A P-on-Ge antisite (PGe) in Ca$_4$GeP$_4$ [P4$_2$/nmc] was studied in DFT-HSE06 (remark: further charges may be stable), where its transition level above valence band (+1/0) equals 0.78 eV and its transition level below conduction band (+1/0) equals 0.03 eV.

Within PBE0, a pair made of a B-site vacancy and Mg substituting for B (VB–MgB) in hexagonal boron nitride (remark: Mg_B–v_B(-2) may not be converged; Mg_B–v_B(-3) may not be converged; Mg_B–v_B can rearrange into a lower defect) is found to have a transition level above valence band (-2/-3) of 5.27 eV.

The H interstitial ($\mathrm{H_{i}}$) in In$_2$GeSe [I$\bar{4}$2d] was studied in DD-RSH-CAM, where its transition level above valence band (+1/0) equals 0.55 eV and its transition level below conduction band (+1/0) equals 0.00 eV.

Within DFT-HSE06, Sn substituting for Sb (SnSb) in L-antimony(III) oxyfluoride (remark: further charges may be stable) is found to have a transition level above valence band (+1/-1) of 1.28 eV and a transition level below conduction band (+1/-1) of 2.91 eV.